DFT results

r²SCAN gives HfNb12O29 (I-4m2) (remark: the magnetic order is undecided) a total magnetic moment per atom of 0.02 μB/atom. r2SCAN+U predicts that SrCu2O4 (Ibam) has a heat of formation of -1.43 eV atom⁻¹. r²SCAN gives Sc2O3 (Pna21) a clamped-ion permittivity ε_∞ computed with the r2SCAN functional of 4.19. As measured, Sc2O3 (Ia-3) has an electronic permittivity of 3.96 (square of refractive index). r²SCAN predicts that Y10AuP5S4 (P4/mmm) has a D_calc of 5.07 g cm⁻³, a formation energy with respect to competing phases of 52 meV per atom, a crystal binding energy relative to isolated atoms of 5.62 eV atom⁻¹ and a DOS at E_F of 0.31 per eV per atom. r²SCAN predicts that trigonal Tb11CdAuGe8Si3O42 (P-3m1) has a heat of formation of -2.77 eV atom⁻¹. r²SCAN gives orthorhombic Ag3Au3In (Ama2) a heat of formation of -0.09 eV atom⁻¹. r²SCAN gives the (11-21) facet of wayneburnhamite (Ca2Pb3Si3O11) (remark: perhaps lowered by a distortion) a specific surface energy of 0.86 J/m2. HSE06+D3 predicts that BaGeAs2 (I-42d) has a computed smallest direct gap of 0.83 eV, a computed electronic band gap E_g with SOC included of 0.46 eV, a D_calc of 5.60 g cm⁻³ and a formation energy with respect to competing phases of 45 meV per atom.